According to DFT (r2SCAN), Zr on Hf's site next to interstitial N in monoclinic HfO2 (space group P21/c) (charge +2, C1 symmetry) has an average distance between the defect N atom and 2 neighboring O atoms of 1.371 Å and a total magnetic moment (spin contribution) of 1 Bohr magnetons.
At the PBEsol at r2SCAN's lattice level, a N-for-O substitution (N$_\text{O}$) in monoclinic zirconia (charge state +4, 3-fold coordinated O site, C1 symmetry) shows an average distance between the defect N atom and 2 neighboring O atoms of 1.360 Å.